Computed values

the reaction CH3C(CH)OH* → CH3C(CH)O* + H* on Co/Si-terminated CoSi2(110) by rev-vdW-DF2 (remark: this method missed its lab check) -> ETS − EIS, with the adsorbed reactant as initial state 0.42 eV